Calculated properties

Within r2SCAN+D3(BJ), In₄Se₃S (R3m) (pressurized to 4 GPa) is found to have a conduction-band effective mass of 0.11 mₑ.

Ge2N2O (Imm2) (+1.5% uniaxial strain along [010]) was studied in PBEsol+D3(BJ), where its conduction-band effective mass equals 0.33 mₑ.

Li₂GeS₃ (Cc) was studied in PBE (remark: doubtful), where its conduction-band effective mass equals 0.63 mₑ.

Cd₃SeTe₂ (I-4m2) (-3.6% strain along [100], no Poisson relaxation) was studied in PBE, where its conduction-band effective mass equals 0.05 mₑ.

Within PBEsol, Sr₂TiHfO₆ (I4/m) (remark: doubtful) is found to have a conduction-band effective mass of 0.76 mₑ.

orthorhombic La₂Ti₂O₇ (Cmc2₁) (+2.4% shear, axes [010] and [100]) was studied in LDA, where its conduction-band effective mass equals 1.48 mₑ.

Hf₃ZrO₈ (I-42m) (at the lattice parameters of Hf₃TiO₈) was studied in rVV10+U, where its conduction-band effective mass equals 1.00 mₑ.

Within PBEsol, LaYO3 (P3m1) is found to have a conduction-band effective mass of 0.98 mₑ.

Within LAK, Cd₄CCl₄ (I4/mmm) is found to have a conduction-band effective mass of 0.18 mₑ.

Ba2ZrTiO6 (Pmm2) (+1% biaxial strain in the (010) plane, other dimensions held) was studied in PBE, where its conduction-band effective mass equals 0.77 mₑ.

Within PBE, Sn₂GeSiO₈ (C2) ((001) biaxial strain, ε = -0.5%) is found to have a conduction-band effective mass of 0.48 mₑ.

Within PBE+D3(BJ), WMoS₄ (Pmma) is found to have a conduction-band effective mass of 0.60 mₑ.

WMoTe4 (P-6m2) (+0.5% biaxial strain in the (0001) plane) was studied in LDA+SOC, where its conduction-band effective mass equals 0.46 mₑ.

Within r2SCAN, Mg2TiSiO6 (R3) is found to have a conduction-band effective mass of 2.43 mₑ.

Within PBE, Al₂AsSb (F-43m) ((001) biaxial strain, ε = -0.5%) is found to have a conduction-band effective mass of 0.10 mₑ.

CaGaGeH (P3m1) ((0001) biaxial strain, ε = -1%) was studied in LDA (remark: doubtful: the gap is so narrow that the bands may be inverted), where its conduction-band effective mass equals 0.31 mₑ.

Within LDA, Ga₄B₃P₇ (Cm) is found to have a conduction-band effective mass of 0.33 mₑ.

Sr₂ZrPbO₆ (Fm-3m) (at the lattice parameters of Ba₂ZrPbO₆) was studied in PBEsol, where its conduction-band effective mass equals 0.38 mₑ.

SrCaHfZrO₆ (F-43m) (pressurized to 12 GPa) was studied in GLLB-SC, where its conduction-band effective mass equals 0.56 mₑ.

Within PBEsol, geikielite (MgTiO₃) (R-3) (pressurized to 2.5 GPa) (remark: doubtful) is found to have a conduction-band effective mass of 3.62 mₑ.

HfZr₃O₈ (I-42m) was studied in r2SCAN, where its conduction-band effective mass equals 0.87 mₑ.

W₃MoSe₄Te₄ (Pmm2) (+2% axial strain in the [001] direction) was studied in PBE+D3(BJ) (remark: doubtful), where its conduction-band effective mass equals 0.47 mₑ.

Within PBEsol, Zn6S2Se3Te (P3m1) is found to have a conduction-band effective mass of 0.10 mₑ.

Within PBEsol, TiSi3O8 (R3m) (-1.5% uniaxial strain along [1-100]) (remark: doubtful) is found to have a conduction-band effective mass of 5.36 mₑ.

Within TASK, Cd₄SSe₂Te (P3m1) is found to have a conduction-band effective mass of 0.16 mₑ.

Al₆SbAs₅ (P3m1) was studied in PBEsol, where its conduction-band effective mass equals 0.32 mₑ.

Cu₂ScGaO₄ (P-3m1) was studied in AM05, where its conduction-band effective mass equals 0.47 mₑ.

zinc-blende GaAs (F-43m) (at 3 GPa) was studied in LDA, where its conduction-band effective mass equals 0.04 mₑ. In experiments on GaAs (cubic, F-43m) at ambient pressure, the electron mass is 0.067 m_e (300 K).

Within WC, HfGeO₄ (P-42₁m) ((001) biaxial strain, ε = +2.4%) is found to have a conduction-band effective mass of 0.39 mₑ.

Within optB88-vdW, HgHfCO (P3m1) (remark: doubtful: the gap is so narrow that the bands may be inverted) is found to have a conduction-band effective mass of 0.38 mₑ.

Within r2SCAN, ScInGa₂O₆ (R3) is found to have a conduction-band effective mass of 0.31 mₑ.

Within LDA, tetragonal PbTiO₃ ((110) biaxial strain, ε = +1.6%) (remark: doubtful) is found to have a conduction-band effective mass of 0.75 mₑ.